PBEsol+D3(BJ) predicts that AlGaTe3 (C2/m, no. 12) (remark: doubtful: it includes the strain energy of another functional's geometry) has a formation energy of -0.2 eV/atom.
DFT-LDA gives CuInO2 (P4mm) (remark: doubtful: it includes the strain energy of another functional's geometry) a formation energy of -0.9 eV/atom.
DFT-LDA gives HfSSe (P-3m1, no. 164) (remark: doubtful: it includes the strain energy of another functional's geometry) a formation energy of -1.5 eV/atom.
AM05 predicts that niobium gallium carbide MAX phase (remark: doubtful: it includes the strain energy of another functional's geometry) has a formation energy of -0.6 eV/atom.